## HgCd₃STe₂Se in #8
revPBE results
remark: doubtful: it includes the strain energy of another functional's geometry
Cd₃HgSTe₃–Cd₃HgSSe₃ mixing energy (R3m endmembers as reference): 7.466 meV atom⁻¹